Calculated properties

| compound | symmetry | system | method | average effective mass of holes in one-shot GW [m_e] | expt. |
|---|---|---|---|---|---|
| InSbTe$_{3}$ | R3m | - | G0W0 from r²SCAN, with spin-orbit coupling where it matters, averaged at 300 K, over all directions | 0.279 | - |
| calcite-type ScBO3 | R-3c | - | G0W0 from r²SCAN, with spin-orbit coupling where it matters, averaged at 300 K, over all directions | 2.98 | - |
| O$_{9}$Sc$_{4}$Sr$_{3}$ | R3 | - | G0W0 from r²SCAN, with spin-orbit coupling where it matters, averaged at 300 K, over all directions | 5.96 | - |
| phoenicochroite (CrO$_{5}$Pb$_{2}$) | - | - | G0W0 from r²SCAN, with spin-orbit coupling where it matters, averaged at 300 K, over all directions | 2.30 | - |
| GaInS$_{2}$Se | Cmc2$_{1}$ | start: r²SCAN, carriers: holes | G0W0 from r²SCAN, with spin-orbit coupling where it matters, averaged at 300 K, over all directions | 0.96 | - |
| GeO$_{4}$Zr | I4$_{1}$/a | - | G0W0 from r²SCAN, with spin-orbit coupling where it matters, averaged at 300 K, over all directions | 3.41 | - |
| zinc-blende InP | F$\bar{4}$3m | - | G0W0 from r²SCAN, with spin-orbit coupling where it matters, averaged at 300 K, over all directions | 0.542 | hole mass 0.64 m_e (density-of-states) |
| As$_{3}$In$_{5}$Se$_{3}$ | Pmm2 | - | G0W0 from r²SCAN, with spin-orbit coupling where it matters, averaged at 300 K, over all directions | 1.066 | - |